Calculated properties

r2SCAN predicts that orthorhombic ScCuZn [Amm2, orthorhombic] has an ε2^inter(0.5 eV) of 89, an ε2^inter(0.75 eV) of 60, an ε2^inter(1 eV) of 42, an ε2^inter(1.25 eV) of 30, an ε2^inter(1.5 eV) of 24 and an ε2^inter(2 eV) of 13.

r2SCAN gives tetragonal Sr₂Au₄Zn₃Ga [P-4m2, tetragonal] an ε2^inter(3 eV) of 5.4 and an ε2^inter(5 eV) of 4.8.

r2SCAN gives tetragonal ScCu₄Zn₄ [I4/mmm, tetragonal] an ε2^inter(0.5 eV) of 73, an ε2^inter(0.75 eV) of 53, an ε2^inter(1 eV) of 39, an ε2^inter(1.25 eV) of 32, an ε2^inter(1.5 eV) of 25 and an ε2^inter(2 eV) of 17.

r2SCAN+rVV10 predicts that La2Ni2Te [P-6m2] has an ε2^inter(0.5 eV) of 8.4, an ε2^inter(0.75 eV) of 8.2, an ε2^inter(1 eV) of 14, an ε2^inter(1.25 eV) of 25, an ε2^inter(1.5 eV) of 24 and an ε2^inter(2 eV) of 13.

r2SCAN predicts that tetragonal LiIrSn₄ [I4/mcm, tetragonal] has an ε2^inter(3 eV) of 21 and an ε2^inter(5 eV) of 9.5.

r2SCAN predicts that tetragonal Mg₅NiAg₄ [P4/mmm, tetragonal] has an ε2^inter(0.5 eV) of 60, an ε2^inter(0.75 eV) of 30, an ε2^inter(1 eV) of 13, an ε2^inter(1.25 eV) of 10, an ε2^inter(1.5 eV) of 11 and an ε2^inter(2 eV) of 16.

r2SCAN gives tetragonal MgRhPt₆ [P4/mmm, tetragonal] an ε2^inter(0.5 eV) of 115, an ε2^inter(0.75 eV) of 75, an ε2^inter(1 eV) of 57, an ε2^inter(1.25 eV) of 46, an ε2^inter(1.5 eV) of 38 and an ε2^inter(2 eV) of 25.

r2SCAN gives tetragonal ZrCrAl₅ [P4/mmm, tetragonal] an ε2^inter(0.5 eV) of 25, an ε2^inter(0.75 eV) of 26, an ε2^inter(1 eV) of 18, an ε2^inter(1.25 eV) of 17, an ε2^inter(1.5 eV) of 15 and an ε2^inter(2 eV) of 16.

r2SCAN gives Sc4Sn3 [I-43d] an ε2^inter(3 eV) of 12 and an ε2^inter(5 eV) of 10.

r2SCAN gives rhombohedral YScPd₄Zn₂ [R-3m, rhombohedral] an ε2^inter(3 eV) of 9.0 and an ε2^inter(5 eV) of 7.2.

r2SCAN predicts that monoclinic TbNi₂B₂ [C2/c, monoclinic] has an ε2^inter(0.5 eV) of 60, an ε2^inter(0.75 eV) of 39, an ε2^inter(1 eV) of 31, an ε2^inter(1.25 eV) of 24, an ε2^inter(1.5 eV) of 22 and an ε2^inter(2 eV) of 15.

r2SCAN predicts that CaAu2Bi [Fm-3m] has an ε2^inter(0.5 eV) of 43, an ε2^inter(0.75 eV) of 28, an ε2^inter(1 eV) of 28, an ε2^inter(1.25 eV) of 29, an ε2^inter(1.5 eV) of 24 and an ε2^inter(2 eV) of 13.